First-principles data

DFT-r2SCAN gives Zr4Co2In5 in P2/m a density of states at the Fermi level of 0.34 per eV per atom.
DFT-r2SCAN predicts that Pd3BiAs in Immm has a density of states at the Fermi level of 0.48 per eV per atom.